We ran r2SCAN, from the optical spectrum on Ta3Al in Pm-3n and found that its free-carrier plasma frequency ωp is 4.60 eV.
We ran r2SCAN on Fe13Pt3 in Amm2 and found that its net magnetic moment μ is 2.40 μ_B/atom.
When cupric chromite in I4_1/amd is calculated with HSE06, the HSE06 BTE mean free path Λ50 at 50% thermal conductivity accumulation at 300 K is 17.2 nm and the relative contribution of four-phonon processes to the scattering of heat-carrying modes at 300 K, from the Boltzmann transport equation with HSE06 is 6.8 %.
When Sc2(SeO3)2(SeO4) in P2_1/c is calculated with r2SCANh, the net magnetic moment μ is 0.00 μ_B/atom.
When CdZn4Se5 in I-4 is calculated with r2SCAN+rVV10, the compression modulus is 65 GPa.
When LaCoN3 in C2/m is calculated with r2SCAN, the mass density is 5.07 g/cm^3, the ΔE vs. competing phases is 36 meV/atom and the cohesive energy (E_coh) is 5.21 eV atom⁻¹.
We ran r2SCAN on a (10-2)-oriented surface of YNb3O9 in P2_1/m and found that its VBM depth below vacuum is 7.11 eV.
When Sb4Te3 in R-3m is calculated with LDA, the shear modulus G is 28 GPa and the Young's modulus of elasticity is 71 GPa.
We ran r2SCAN+rVV10 on a (001)-oriented surface of hafnium triselenide in P2_1/m and found that its VBM depth below vacuum is 5.58 eV.
When CoNbO4 in C2/m is calculated with r2SCAN, the lattice thermal conductivity along the a axis at 300 K from the Boltzmann transport equation with r2SCAN is 23.53 W/m·K, the phonon thermal conductivity along b at 300 K from r²SCAN Boltzmann transport calculations is 31.18 W/m·K, the lattice thermal conductivity κL in the c direction at 300 K from the phonon BTE with the r2SCAN functional is 24.09 W/m·K, the MFP below which phonons contribute 50% of κ_lat at 300 K (r²SCAN, BTE) is 103.6 nm, the Tr(κL)/3 of the isotopically pure material at 300 K (BTE, r2SCAN functional) is 26.27 W/m·K and the four-phonon contribution to the total scattering rate of heat-carrying phonons at 300 K (BTE, r2SCAN) is 2.5 %.
When PtGeSe in Pca21 is calculated with r2SCAN, the largest principal value of the r2SCAN BTE lattice thermal conductivity tensor at 300 K is 17.17 W/m·K and the lattice thermal conductivity enhancement on isotopic purification at 300 K (r2SCAN) is 3.2 %.
When a (100)-oriented surface of Cu2CdSnSeS3 in Cm is calculated with r2SCAN+rVV10 (remark: may be polar), the surface energy γ is 0.62 J/m².
We ran Boltzmann equation in r2SCAN+U on Li2Ni2GaAlO6 in C2 (remark: without scattering by spins) and found that its r2SCAN+U Boltzmann-transport phonon thermal conductivity anisotropy factor (highest/lowest direction) at T = 300 K is 1.26, its lowest directional κL at 300 K (r2SCAN+U, phonon BTE) is 8.19 W/m·K and its κl,avg (300 K, phonon BTE, r2SCAN+U) is 9.29 W/m·K.
We ran r2SCAN on Ge4Te3S in R3m and found that its shear modulus G is 20 GPa and its Young's modulus of elasticity is 49 GPa.
When a (110)-oriented surface of Cs2MnTe2 in Ibam is calculated with r2SCAN, the surface energy γ is 0.15 J/m².
We ran r2SCAN+rVV10 on jeppeite (K2Ti6O13) in C2/m and found that its net magnetic moment μ is 0.00 μ_B/atom.
When Rh2As in Pnma is calculated with PBEsol, the mass density is 11.07 g/cm^3, the ΔE vs. competing phases is 62 meV/atom and the total density of states (TDOS) at EF is 0.70 per eV per atom.
We ran HSE06 on monoclinic Li2SnO3 in C2/c and found that its calculated direct band gap is 5.32 eV, its calculated SOC-corrected band gap is 5.19 eV, its mass density is 5.04 g/cm^3 and its ΔE vs. competing phases is -39 meV/atom. When it is measured, the density is 4.98 g/cm³ (β, single crystal, X-ray density, X-ray diffraction).
We ran linear response in r2SCAN on Sc3Ni3Al in Cmcm and found that its λ is 0.30.
When chalcopyrite silver gallium ditelluride is calculated with r2SCAN+rVV10, the largest principal value of the r2SCAN BTE lattice thermal conductivity tensor at 300 K is 1.59 W/m·K and the gain in phonon thermal conductivity at 300 K on removing isotope scattering (r2SCAN with a dispersion correction) is 0.57 %.
When NaYMgWO6 in P2_1 is calculated with r2SCAN, the E_form is -2.92 eV atom⁻¹.
We ran HSE06 on Mg2CdZnSe4 in I-4 and found that its calculated bandgap is 2.74 eV.
When Y2PbTe in R-3m (temperature: 300) is calculated with Boltzmann equation in r2SCAN+rVV10 (remark: without scattering by electrons; metallic, and in good metals electrons carry most of the heat; the lattice part leaves out scattering by electrons, so may be too high), the isotropically averaged lattice contribution to the thermal conductivity at 300 K (vdW-corrected r2SCAN) is 8.68 W/m·K, the 300 K lattice thermal conductivity (LTC) in the lowest-κ direction from r2SCAN Boltzmann transport calculations is 8.11 W/m·K and the ratio of κL in the most conductive direction to that in the least conductive at 300 K (Boltzmann transport, r²SCAN) is 1.11.
When Ti6Sn2C in Fm-3m is calculated with r2SCAN, the net magnetic moment μ is 0.00 μ_B/atom.
When a (20-21)-oriented surface of Ca3Al3NbSi2O14 in P321 is calculated with r2SCAN, the surface energy γ is 1.32 J/m².
When the (121) surface of Cd4ZnTe5 in I-4 is calculated with r2SCAN, the surface energy γ is 0.39 J/m².
When Hf5BSb3 in P6_3/mcm is calculated with the bands' velocities (r2SCAN, with PBEsol's spin-orbit correction), the Drude plasma frequency calculated with r2SCAN is 2.10 eV.
We ran r2SCAN on Ta2PtBe2 in P4/mbm and found that its compression modulus is 226 GPa.
When Cd2Zn2Te3Se in C2 is calculated with HSE06, the mean atomic volume is 30.4 A^3/atom.
We ran AMSET without the carriers' screening of phonons (r2SCAN's bands fitted to HSE06's, with spin-orbit coupling) on BaZnCl4 in Pnna and found that its relative contribution of polar optical phonons to hole scattering in the pure crystal at 600 K is 99 %, its best-to-worst-axis S²σ ratio at 600 K from AMSET, at the hole concentration that maximises the best-axis S²σ is 3.2, its (S²σ)_max for hole doping along the highest-PF axis (AMSET, T = 600 K) is 0.5 μW/(cm K²), its σ (p = 10¹⁹ cm⁻³, 600 K, AMSET) is 0.00 S/cm and its μh (p = 10¹⁹ cm⁻³, 600 K, AMSET) is 0.0 cm²/(V s).
We ran r2SCAN+rVV10 on La3NiAu3 in R3 (treated as non-magnetic) and found that its mean atomic volume is 24.3 A^3/atom.
We ran r2SCANh on MgHgGe2P4 in I-4 and found that its net magnetic moment μ is 0.00 μ_B/atom.